First-principles data

formula  system  method  average length of the stretching bonds [Å]
low-cristobalite SiO2(101) (single-silanol coverage: 4.9 nm⁻²)  band of the O-H stretch of OH bonded to Hf and Si (one mode per cell) at the reacting site before the step Hf-O-H* + Hf(NMe2)4 → Hf-O-Hf(NMe2)3* + HNMe2 (earlier: HfCl4 binds at O-H and loses Cl as HCl, then H2O replaces the grafted group's Cl with OH, releasing HCl (three times)), A_cell = 1.6 nm²  PBEsol  0.982